According to r2SCAN+U, F$_6$MnMoNa in No. 163 has a hole eff. mass (c direction) of 20 mₑ.
At the r²SCAN level, BaB2C2 in P4/mbm shows an α$_s$ (opaque sample) of 69 %, a visible light transmittance of a 10 nm film of 64 %, a width of the photon-energy range with hyperbolic dispersion of 0.00 eV and a mean interband ε″ (800–2500 nm) of 9.8.